DFT results

Calculations on HCO(ads) on Rh(211) (1.7 CH3C5H4/nm² preadsorbed) (surface cell area 1.78 nm²) with optB88-vdW//rev-vdW-DF2 (remark: the same calculation in rev-vdW-DF2 missed its lab check on clean surfaces; the layer rearranges into a lower form than its reference; the clean surface's cell may differ in width) yield a change in adsorption energy from the clean surface (positive if weaker) of -0.15 eV.

With rev-vdW-DF2, we obtain for CHOH adsorbed on Mo(110) precovered with 4.5 N(CH3)2 per nm² (1.12 nm² cell) (remark: this method missed its lab check on clean surfaces; an adsorbed state may be short-lived) a change in adsorption energy from the clean surface (positive if weaker) of 0.28 eV.